According to r2SCAN+rVV10, an inhibitor layer of trichloro(propyl)silane (bound by Si(nPr)Cl3 → SiC3H7Cl* + 2 Cl*) on bare Ru(0001) (1.57 nm² cell, 0.6 molecules per nm²) (remark: the first product reacted further) has an average length of the Si–Ru bonds anchoring the molecules to the surface of 2.35 Å, an average length of the Cl–Ru bonds anchoring the molecules to the surface of 2.51 Å, a mean Bader charge summed over the atoms of a molecule's largest adsorbed fragment of 0.28 e and a dipole moment change per cell with respect to the uninhibited surface (positive end outward = positive) of 0.37 e Å.